{"compound": "AlGaSb2(010) surface", "space_group": "Cm", "system": "film thickness 11.2 Å", "method": "DFT (PBE)", "surface energy [J m-2]": 0.3}
{"compound": "Pt8Co5Fe3", "space_group": "Amm2", "system": "Co-site Mn (MnCo) (site 1 of 5), doped with 10% manganese", "method": "DFT (PBEsol)", "mean density of states in a window of roughly ±0.4 eV centred on E_F [states/eV per atom]": 1.036, "near-E_F spin polarization [%]": -42.99, "net spin magnetisation per cell [μ_B]": 43.47, "largest atomic spin magnetic moment [μ_B]": 3.292}
{"compound": "Zr2CN(10-10) surface", "space_group": "P-3m1", "system": "film thickness 8.4 Å", "method": "DFT (PBE)", "mean density of states in a window of roughly ±0.2 eV centred on E_F [states/eV per atom]": 0.631}
{"compound": "NaTl-type LiCd", "space_group": "Fd-3m", "system": "Hg substituting for Cd, 6.25% Hg", "method": "DFT (PBEsol)", "a-axis lattice constant [angstrom]": 6.591, "mean dopant–neighbour distance over the 8 closest atoms [angstrom]": 2.848, "relative change in volume per atom [%]": -0.291}
{"compound": "Bi4NaO6I", "space_group": "P6/mmm", "method": "r2SCAN meta-GGA", "electron band mass [m0]": 0.35}
{"compound": "MoSi2", "system": "thin film exposing the (001) face, thickness t ≈ 8 Å", "method": "DFT (PBEsol)", "a-axis lattice constant [angstrom]": 3.194, "average nearest-neighbor distance [angstrom]": 2.524, "z_max − z_min of the atomic positions [angstrom]": 6.269}
{"compound": "NbTiO4", "space_group": "P-421m", "method": "DFT (PBE)", "mean density of states in a window of roughly ±0.4 eV centred on E_F [states/eV per atom]": 0.520}
{"compound": "Co2PdPtSi3Ge", "space_group": "Pm", "method": "DFT (PBE)", "V/N [Å3/atom]": 14}
{"compound": "ZrGeO4", "space_group": "Cmmm", "system": "(010) surface, 10.1 Å film", "method": "DFT (PBE)", "ionization energy [eV]": 6.9}
{"compound": "3R-TaS2", "space_group": "R3m", "system": "2D form, 2 monolayers", "method": "rSCAN", "mean density of states in a window of roughly ±0.2 eV centred on E_F [states/eV per atom]": 0.716}
{"compound": "GaInS2", "space_group": "R3m", "system": "2D form, 2 monolayers", "method": "PBE+D3", "remark": "doubtful", "electron affinity [eV]": 4.3}
{"compound": "In3P2As", "space_group": "Pm", "method": "DFT (PBEsol)", "a-axis lattice constant [angstrom]": 7.284, "b-axis length [angstrom]": 4.206, "lattice constant c [angstrom]": 10.30, "mass per unit volume [g/cc]": 5.065, "average nearest-neighbor distance [angstrom]": 2.558, "angle β between the conventional lattice vectors a and c [degrees]": 90.03}
{"compound": "ilmenite TiCdO3", "method": "DFT (PBEsol)", "ε_∞ (isotropic average)": 5.766, "long-wavelength refractive index n_∞ averaged over polarisation directions": 2.401, "birefringence (n_e − n_o)": -0.160}
{"compound": "Sr", "system": "thin film exposing the (311) face, thickness t ≈ 8 Å", "method": "rSCAN", "work function [eV]": 2.6}
{"compound": "10H-PbI2", "system": "2D form, 3 monolayers", "method": "PET-OMat-S+D3(BJ) (machine-learned potential)", "cleavage energy E_cl [J m-2]": 0.2}
{"compound": "Cd3Hg2Se5", "space_group": "I-4m2", "method": "DFT-LDA", "remark": "doubtful: it includes the strain energy of another functional's geometry", "formation energy [eV atom⁻¹]": -0.4}
{"compound": "Nb2AsP", "space_group": "Imm2", "method": "WC", "remark": "doubtful: it includes the strain energy of another functional's geometry", "formation energy [eV atom⁻¹]": -0.9}
{"compound": "Na2KCl3(010) surface", "space_group": "Immm", "system": "film thickness 11.8 Å", "method": "PBE+D3", "ionization energy [eV]": 6.4}
{"compound": "GaIn3Te2Se2", "space_group": "P3m1", "system": "Te-site I (ITe) (next to 3 Ga), sublattice concentration 1/8", "method": "PBE+D3(BJ)", "a-axis lattice constant [angstrom]": 4.135, "lattice constant c [angstrom]": 16.66, "mean dopant–neighbour distance over the 3 closest atoms [angstrom]": 2.877, "relative change in volume per atom [%]": 1.047}
{"compound": "MoZrP2(11-20) surface", "space_group": "P-6m2", "system": "film thickness 6.6 Å", "method": "DFT (PBEsol)", "mean density of states in a window of roughly ±0.2 eV centred on E_F [states/eV per atom]": 0.722}
{"compound": "ZrO2", "space_group": "P42/nmc", "system": "neutral O vacancy defect (VO), supercell of 24 atoms, under zirconium-rich conditions", "method": "PET-OMat-S+D3(BJ) (machine-learned potential)", "formation energy [eV]": 0.8}
{"compound": "epsilon-FeSi-type NiSi(001) surface", "system": "film thickness 6.7 Å", "method": "r2SCAN meta-GGA", "work function [eV]": 4.7, "measured": "NiSi (Pnma): work function 4.84 eV"}
{"compound": "Si4Ge3C", "space_group": "P-43m", "method": "PBE+D2", "formation energy [eV atom⁻¹]": 0.2}
{"compound": "ScNbS2Se2", "space_group": "Pm", "method": "r2SCAN meta-GGA", "mean density of states in a window of roughly ±0.4 eV centred on E_F [states/eV per atom]": 0.177}